RhCo (space group Imma); PBE (remark: doubtful: it includes the strain energy of another functional's geometry); ΔHf: 0.23 eV/atom
AlInO3 (space group P6_3/mmc), cell parameters taken from InGaO3; PBE0; computed smallest direct gap: 4.584 eV
MgGe2SnO5 (space group P3m1); rVV10 (remark: doubtful: the gap is so narrow that the bands may be crossed or inverted); computed smallest direct gap: 0.342 eV
HgZn3Se2Te2 (space group P3m1); PBE; lowest zone-centre optic mode frequency (negative when imaginary): 21.66 1/cm
WN (space group P6_3mc), biaxially strained by +2% in the (0001) plane; PBEsol; electronic density of states near the Fermi level (within about 0.2 eV): 0.722 states/eV per atom; avg. Fermi velocity vF: 3.699 10⁵ m/s; elastic strain energy: 12.28 meV atom⁻¹; mean in-plane stress σ∥ (positive = tensile): 8.277 GPa
CuPt (space group P4/mmm), external pressure of 9 GPa; PET-OMat-S (machine-learned potential); average volume per atom: 13.2 Å³/atom
InSc2YN4 (space group Pmm2), biaxially strained by +2% in the (001) plane; rSCAN; electron effective mass: 0.32 m_0
SnHf3O8 (space group P-43m); revPBE; ΔHf: -2.81 eV/atom